Simulation summary

[SevenNet-0 (machine-learned potential)] Ba2ReGeO6 (P-3m1, No. 164): bulk modulus = 74 GPa
[PBE] rock-salt BaO (Fm-3m), (110) surface, 6.0 Å film: specific surface energy = 0.95 J m⁻²
[PBEsol] ordered HfVGe0.5Si0.5 (P4mm, No. 99), neutral germanium-on-silicon antisite defect, simulation box of 24 atoms: N(E) within ~0.4 eV of E_F = 0.460 states/eV per atom
[PBEsol] ordered Hg0.5Zn0.5S (10-10) (P6_3mc, No. 186), d_slab = 6.8 Å: specific surface energy = 0.33 J m⁻²
[HSE03] Pb3BrI5 (P3m1): calculated largest energy gap near the Fermi level = 2.652 eV, calculated gap between the highest occupied and lowest unoccupied levels = 2.652 eV
[PBEsol] CoRu (001) (Cmcm, No. 63), d_slab = 7.8 Å: magnetic moment per atom = 0.57 Bohr magnetons per atom
[r²SCAN] ordered Sn0.75Ge0.25S1.5Se0.5 (P1, No. 1): total (electronic + ionic) dielectric constant = 8.7
[MACE-MPA-0 (machine-learned potential)] LiCd3 (Pm-3m, No. 221): Θ_D (elastic) = 180.7 K
[PBE] TaNb2Si9C12 (P31m, No. 157): mean atomic volume = 11.5 Å^3/atom
[r²SCAN] ordered Ga0.2Al0.8P0.8As0.2 (11-20) (R3m, No. 160), d_slab = 5.8 Å: E_vac − E_VBM = 5.72 eV
[HSE06@PBE] Hf2ZrS6 (P-31m), sheet, 2 layers: electron affinity = 4.87 eV
[PET-MAD-S 1.6 (machine-learned potential)] ordered Ga0.5Al0.5As (Cm, No. 8): mean atomic volume = 22.9 Å^3/atom
[PET-OMAD-S (machine-learned potential)] β-cristobalite silicon dioxide (110) (I-42d, No. 122), d_slab = 8.9 Å: specific surface energy = 2.00 J m⁻² [experiment: SiO2 (amorphous): mean surface energy = 0.259 J/m² (296 K, heat of solution)]
[revPBE] ordered AlSb0.75As0.25 (P-43m, No. 215): hole eff. mass (directional harmonic avg.) = 0.173 mₑ
[PBEsol] BaSrTiSnO6 (F-43m, No. 216), lanthanum incorporated on the strontium sublattice, 1 of 4 replaced (remark: doubtful: the moment doesn't fit the electron count, so bands are partly filled on this k-mesh): total magnetization of the cell = 0.850 Bohr magnetons, largest atomic spin magnetic moment = 0.185 Bohr magnetons
[optB86b-vdW] Sn2SSe (R-3m), (11-20) surface, 4.1 Å film (remark: doubtful: it includes the strain energy of another functional's geometry): specific surface energy = 0.31 J m⁻²
[PBEsol] TaWMo (Fmm2), (100) surface, 7.9 Å film: N(E) within ~0.2 eV of E_F = 0.974 states/eV per atom
[r²SCAN] In3Al3P2As4 (C222, No. 21): hole eff. mass (directional harmonic avg.) = 0.192 mₑ
[PBEsol] ordered Ga0.5Al0.5P (Cm, No. 8): mean atomic volume = 20.3 Å^3/atom
[r²SCAN] HfMoN2 (P-6m2, No. 187): formation energy per atom = -1.10 eV per atom
[LDA] CdMgW2O8 (P2): calculated largest energy gap near the Fermi level = 2.904 eV, calculated gap between the highest occupied and lowest unoccupied levels = 2.904 eV
[PBE] Ti2CN (Pmmn, No. 59): N(E) within ~0.2 eV of E_F = 0.284 states/eV per atom
[PBE] ordered In0.5Al0.5As0.5Sb0.5 (11-20) (P3m1, No. 156), d_slab = 10.8 Å: specific surface energy = 0.43 J m⁻²
[LDA] In, (001) film, about 11 Å thick, with Sn for the outermost In (remark: doubtful: the k-mesh, or the interpolation on it, may be too coarse): N(E) within ~0.2 eV of E_F = 0.495 states/eV per atom